crystal; space group; functional; result
ScZrMo4; F-43m; r2SCAN meta-GGA; "Sc 3d PDOS per atom integrated over occupied states 1.7; occupied Sc 3d band center relative to the Fermi level -1.29 eV; Zr 4d PDOS per atom integrated over occupied states 2.9; occupied Zr 4d band center relative to the Fermi level -1.41 eV; Mo 4d PDOS per atom integrated over occupied states 5.3; occupied Mo 4d band center relative to the Fermi level -2.07 eV"
Pd3Zn3Al; R-3m; r2SCAN meta-GGA; K0 136 GPa
SrZrF6; R-3m; HSE06 hybrid DFT; "theoretical minimum direct band gap 8.61 eV; theoretical band gap with SOC 8.60 eV"
Er2S3; Pnma; r2SCAN meta-GGA; "elastic constant C44 57.7 GPa; elastic constant C55 48.4 GPa; elastic constant C66 44.7 GPa"